We ran PBEsol on NbLiCu4 (F-43m) (on the lattice of NbPdCu4) and found that its electronic DOS in a window of about ±0.2 eV centered on the Fermi energy is 0.660 states/eV per atom, its isotropically averaged Drude plasma energy is 3.091 eV and its product of resistivity and electron mean free path, averaged over directions is 14.80 10⁻¹⁶ Ω m².

We ran WC on tetragonal SrRh2Sn2 intermetallic (I4/mmm) and found that its electronic DOS in a window of about ±0.2 eV centered on the Fermi energy is 0.427 states/eV per atom.

We ran r2SCAN+SOC on rhombohedral BaRhAu2 intermetallic (R-3m) (on the lattice of BaRhCu2) and found that its electronic DOS in a window of about ±0.2 eV centered on the Fermi energy is 0.678 states/eV per atom and its ⟨v_F⟩ is 3.872 10⁵ m/s.

When rhombohedral Ti3Zr3Au2 intermetallic (R32) (on the lattice of Ti3Nb3Au2) is calculated with HISS, the electronic DOS in a window of about ±0.2 eV centered on the Fermi energy is 0.511 states/eV per atom.

When tetragonal Ir2LaB2N (I4/mmm) (+1.6% uniaxial strain along [001], other dimensions held) is calculated with r2SCAN, the electronic DOS in a window of about ±0.2 eV centered on the Fermi energy is 0.179 states/eV per atom, the ΔE vs. the undeformed cell is 3.512 meV per atom and the uniaxial stress σ (positive in tension) is 5.631 GPa.

We ran r2SCAN on tetragonal lanthanum tin selenide La4SnSe3 (I4/mmm) and found that its electronic DOS in a window of about ±0.2 eV centered on the Fermi energy is 0.438 states/eV per atom.

We ran vdW-DF2 on PdRh2 (P-3m1) and found that its electronic DOS in a window of about ±0.2 eV centered on the Fermi energy is 2.082 states/eV per atom and its ⟨v_F⟩ is 2.893 10⁵ m/s.

We ran HSE06 on cubic zinc copper silicide ZnCuSi (F-43m) and found that its electronic DOS in a window of about ±0.2 eV centered on the Fermi energy is 0.259 states/eV per atom and its ⟨v_F⟩ is 12.26 10⁵ m/s.

We ran LDA (VWN) on monoclinic hafnium molybdenum germanide HfMoGe4 (C2/m) (on the lattice of NbMoGe4) and found that its electronic DOS in a window of about ±0.2 eV centered on the Fermi energy is 0.311 states/eV per atom.

When CsCl-type RuSi is calculated with TM, the electronic DOS in a window of about ±0.2 eV centered on the Fermi energy is 0.114 states/eV per atom.

We ran PBEsol+SOC on Hf2VSSe5 (P3m1) and found that its electronic DOS in a window of about ±0.2 eV centered on the Fermi energy is 0.277 states/eV per atom, its maximum site-projected spin moment is 1.248 μ_B and its maximum absolute m_orb over all atomic sites is 0.016 μ_B.

When orthorhombic scandium tungsten oxide ScWO4 (Cmmm) is calculated with PBEsol+U, the electronic DOS in a window of about ±0.2 eV centered on the Fermi energy is 0.350 states/eV per atom.

We ran optPBE-vdW on tetragonal RhPtAl2 intermetallic (P4/mmm) and found that its electronic DOS in a window of about ±0.2 eV centered on the Fermi energy is 0.284 states/eV per atom and its ⟨v_F⟩ is 8.088 10⁵ m/s.

We ran LDA (VWN) on AgLa2 (P4/mmm) and found that its electronic DOS in a window of about ±0.2 eV centered on the Fermi energy is 1.422 states/eV per atom.

When tetragonal LaMg6In2 intermetallic (P4/mmm) is calculated with PBEsol, the electronic DOS in a window of about ±0.2 eV centered on the Fermi energy is 0.426 states/eV per atom.

We ran LDA on trigonal In2NAs (P3m1) (+1.5% biaxial strain in the (10-10) plane) and found that its electronic DOS in a window of about ±0.2 eV centered on the Fermi energy is 0.200 states/eV per atom, its ⟨v_F⟩ is 3.510 10⁵ m/s, its ΔE vs. the undeformed cell is 3.980 meV per atom and its mean in-plane normal stress in the tension-positive convention is 1.935 GPa.

We ran HSE06 on YP2 (P6/mmm) and found that its electronic DOS in a window of about ±0.2 eV centered on the Fermi energy is 0.364 states/eV per atom and its ⟨v_F⟩ is 9.970 10⁵ m/s.

When tetragonal strontium yttrium silicide SrYSi4 (I-4m2) (on the lattice of SrYAl4) is calculated with r2SCAN+SOC, the electronic DOS in a window of about ±0.2 eV centered on the Fermi energy is 0.428 states/eV per atom.

When orthorhombic lanthanum zirconium carbide LaZrC (Pmmn) is calculated with SG4, the electronic DOS in a window of about ±0.2 eV centered on the Fermi energy is 0.848 states/eV per atom.

When cubic WRhNi4 intermetallic (F-43m) is calculated with r2SCAN, the electronic DOS in a window of about ±0.2 eV centered on the Fermi energy is 0.987 states/eV per atom, the isotropically averaged Drude plasma energy is 3.118 eV and the product of resistivity and electron mean free path, averaged over directions is 10.72 10⁻¹⁶ Ω m².

We ran TPSS on cubic LaScGa2 intermetallic (Fm-3m) and found that its electronic DOS in a window of about ±0.2 eV centered on the Fermi energy is 0.523 states/eV per atom and its ⟨v_F⟩ is 4.411 10⁵ m/s.

We ran MS2 on CaRhP (P-6m2) (remark: doubtful) and found that its electronic DOS in a window of about ±0.2 eV centered on the Fermi energy is 0.725 states/eV per atom.

When orthorhombic AgPdSn intermetallic (Imm2) is calculated with HSE06, the electronic DOS in a window of about ±0.2 eV centered on the Fermi energy is 0.261 states/eV per atom and the ⟨v_F⟩ is 11.39 10⁵ m/s.

When tetragonal strontium palladium arsenide SrPd2As2 (I4/mmm) is calculated with PBEsol, the electronic DOS in a window of about ±0.2 eV centered on the Fermi energy is 0.380 states/eV per atom.

We ran PBEsol on AlCu (I41/amd) and found that its electronic DOS in a window of about ±0.2 eV centered on the Fermi energy is 0.358 states/eV per atom, its ⟨v_F⟩ is 8.987 10⁵ m/s, its isotropically averaged Drude plasma energy is 8.065 eV, its unscreened plasma energy in the basal plane is 8.348 eV, its free-carrier plasma energy in the c direction is 7.469 eV and its product of resistivity and electron mean free path, averaged over directions is 7.674 10⁻¹⁶ Ω m².

When BeZnGe2Bi4 (I-4) is calculated with PBEsol, the electronic DOS in a window of about ±0.2 eV centered on the Fermi energy is 0.107 states/eV per atom.

We ran r2SCAN+SOC on TiNb4AlC2 (P-6m2) and found that its electronic DOS in a window of about ±0.2 eV centered on the Fermi energy is 0.746 states/eV per atom.

We ran BLYP on rhombohedral Al5P3BiSb (R3m) and found that its electronic DOS in a window of about ±0.2 eV centered on the Fermi energy is 0.032 states/eV per atom.

We ran SCAN on tetragonal yttrium zirconium arsenide Y2ZrAs3 (I4/mmm) and found that its electronic DOS in a window of about ±0.2 eV centered on the Fermi energy is 0.279 states/eV per atom.

We ran SCAN on orthorhombic Y4PSb3 (Cmmm) (on the lattice of Sc4PSb3) and found that its electronic DOS in a window of about ±0.2 eV centered on the Fermi energy is 0.128 states/eV per atom.

When trigonal titanium indium nitride Ti6In2N (P-3m1) (on the lattice of Ti6Al2N) is calculated with PBEsol, the electronic DOS in a window of about ±0.2 eV centered on the Fermi energy is 1.129 states/eV per atom.

We ran r2SCAN on trigonal Mg2Y3Sn intermetallic (P-3m1) and found that its electronic DOS in a window of about ±0.2 eV centered on the Fermi energy is 0.604 states/eV per atom, its isotropically averaged Drude plasma energy is 2.467 eV, its unscreened plasma energy in the basal plane is 2.088 eV, its free-carrier plasma energy in the c direction is 3.087 eV, its product of resistivity and electron mean free path, averaged over directions is 30.63 10⁻¹⁶ Ω m² and its ρλ figure of merit for basal-plane transport is 40.22 10⁻¹⁶ Ω m².